Simulation summary

| crystal | space group | system | theory | remark | result |
|---|---|---|---|---|---|
| beta-Ga2O3 | - | Al_Ga-H_i pair, charge +1, on the Ga site with 6 O at 1.94 to 2.08 Å | DFT-r2SCAN | such values missed their lab check, which had only other elements | initial-state Ga 2p BE shift vs. pristine bulk (one atom, 2.5 Å from defect center) 0.76 eV; Ga 2p core-electron binding energy shift ΔCEBE referenced to defect-free bulk (initial-state model, mean of 2 atoms at a distance of 2.6 Å from the defect centre) 0.36 eV; Ga 2p core-electron binding energy shift ΔCEBE referenced to defect-free bulk (initial-state model, mean of 2 atoms at a distance of 3.8 Å from the defect centre) 0.62 eV |
| GaN | - | As_N-V_N pair, charge +1 | DFT-r2SCAN | such values missed their lab check, which had only other elements | initial-state Ga 2p BE shift vs. pristine bulk (one atom, 1.3 Å from defect center) 0.90 eV; Ga 2p core-electron binding energy shift ΔCEBE referenced to defect-free bulk (initial-state model, mean of 2 atoms at a distance of 2.6 Å from the defect centre) 1.17 eV; Ga 2p core-electron binding energy shift ΔCEBE referenced to defect-free bulk (initial-state model, mean of 2 atoms at a distance of 2.8 Å from the defect centre) 0.44 eV; initial-state Ga 2p BE shift vs. pristine bulk (one atom, 3.3 Å from defect center) 0.79 eV; initial-state Ga 2p BE shift vs. pristine bulk (one atom, 3.7 Å from defect center) 0.40 eV |
| GaAs | - | As_Ga-V_Ga pair, charge -1 | DFT-r2SCAN | such values missed their lab check, which had only other elements; one k-point can split like atoms by about 0.3 eV | Ga 2p core-electron binding energy shift ΔCEBE referenced to defect-free bulk (initial-state model, mean of 2 atoms at a distance of 3.3 Å from the defect centre) -0.20 eV; Ga 2p core-electron binding energy shift ΔCEBE referenced to defect-free bulk (initial-state model, mean of 2 atoms at a distance of 3.4 Å from the defect centre) -0.27 eV; Ga 2p core-electron binding energy shift ΔCEBE referenced to defect-free bulk (initial-state model, mean of 2 atoms at a distance of 4.4 Å from the defect centre) -0.45 eV; Ga 2p core-electron binding energy shift ΔCEBE referenced to defect-free bulk (initial-state model, mean of 2 atoms at a distance of 5.2 Å from the defect centre) -0.48 eV; initial-state Ga 2p BE shift vs. pristine bulk (one atom, 5.8 Å from defect center) -0.32 eV |
| InGaZnO4 | P2/m | Si on Ga's site, Ga and Zn ordered in rows, charge +1 | DFT-r2SCAN | such values missed their lab check, which had only other elements | Ga 2p core-electron binding energy shift ΔCEBE referenced to defect-free bulk (initial-state model, mean of 2 atoms at a distance of 3.3 Å from the defect centre) 0.53 eV; mean Zn 2p BE shift vs. defect-free bulk in the initial-state approximation (2 atoms 3.3 Å from the defect centre, lower-valued of 2 groups at this distance) 0.42 eV; mean Zn 2p BE shift vs. defect-free bulk in the initial-state approximation (2 atoms 3.3 Å from the defect centre, higher-valued of 2 groups at this distance) 0.51 eV; In 3d core-electron binding energy shift ΔCEBE referenced to defect-free bulk (initial-state model, mean of 3 atoms at a distance of 3.5 Å from the defect centre) 0.36 eV; initial-state Ga 2p BE shift vs. pristine bulk (one atom, 3.5 Å from defect center) 0.24 eV |